Simulation summary

optB88-vdW//rev-vdW-DF2 run on reaction Al(dmap)I2* → Al(dmap)I* + I* on Al-terminated θ-CuAl2(001), dmap: 1-dimethylamino-2-propoxide (remark: the same calculation in rev-vdW-DF2 missed its lab check) finished: activation barrier from the adsorbed reactant = 0.04 eV, energy of the transition state relative to the gas-phase reactant = -2.23 eV
RPBE//rev-vdW-DF2 run on reaction Ru(acac)3* → Ru(acac)2* + acac* on Ru(0001) precovered with 0.6 acac per nm², 1.59 nm² cell, acac: acetylacetonate (remark: the barrier may be too high, as the path starts above the reactants' lowest state; DFT didn't follow the whole path; the reactant is unbound in this method, so this means little) finished: activation barrier from the adsorbed reactant = 0.38 eV
r²SCAN+rVV10//rev-vdW-DF2 run on CH2C(O)CHC(CH)O* dissociation into CH2C(O)CHCO* and CH* on Rh(111) (remark: the same calculation in rev-vdW-DF2 missed its lab check; the slab's lower magnetic state isn't used) finished: activation barrier from the adsorbed reactant = 0.52 eV
RPBE//rev-vdW-DF2 run on ligand dissociation step Al(L)Cl* → AlCl* + L* (L = N,N'-dimethylacetamidinate) on the Al/Ir-terminated IrAl(110) slab, Me-amd: N,N'-dimethylacetamidinate finished: activation barrier from the adsorbed reactant = 0.25 eV
rev-vdW-DF2 run on cyclo[CCHCHCHCHCH]* → cyclo[CCCHCHCHCH]* + H* on Ir(211) (remark: this method missed its lab check) finished: activation barrier from the adsorbed reactant = 0.98 eV
RPBE//rev-vdW-DF2 run on surface reaction CH3CH(CH3)NCH2_ads → CH3CH(CH3)NCH_ads + H_ads on NiSi(111), Ni/Si termination finished: activation barrier from the adsorbed reactant = 0.65 eV, energy of the transition state relative to the gas-phase reactant = -0.63 eV
optB88-vdW//rev-vdW-DF2 run on surface reaction NH2CH2CH2NH_ads → NH2CH2CH2N_ads + H_ads on NiAl(110), Al/Ni termination (remark: the same calculation in rev-vdW-DF2 missed its lab check) finished: activation barrier from the adsorbed reactant = 1.00 eV
rev-vdW-DF2 run on decomposition of surface-bound Ta(C2H5)Br4 to surface-bound TaBr4 and C2H5 on aluminum-terminated Al3Ta(110) (remark: this method missed its lab check; the barrier may be too low, as DFT didn't follow the whole path) finished: activation barrier from the adsorbed reactant = 0.20 eV